Computed values

low-density a-InGaZnO4 (ρ = 4.75 g/cm³), O atom (bonded to 3 Ga; 3.54 Å from the defect) at interstitial H (charge -1; as a hydroxyl; nearest metals Ga at 2.4 Å, Zn at 2.7 Å, In at 2.7 Å, In at 2.9 Å and Ga at 2.9 Å)
functional: HSE06 on r2SCAN geometries
remark: such values missed their lab check; a learned potential made the glass; it may ionize in a larger cell; metals trap two of the electrons, and in HSE06 such forms are almost never as stable as charge +1
C_Q (e²qQ/h) of ¹⁷O: 5.72 MHz